DFT results

Compound & Case & Method & Remark & E$_{seg}$ relative to the middle of the film (negative means favorable) [eV per Sr] \\
\hline
a free-standing (-111) film of 6 cation layers cut from monoclinic (P21/c) ZrO2 & with 2 H2O taken up on each face, doped with 1 Sr for Zr and 1 O vacancy per 44 Å² cell, dopants in the second cation layer & LDA on r2SCAN+rVV10 geometries & the same calculation in r2SCAN+rVV10 missed its lab check & -0.334 \\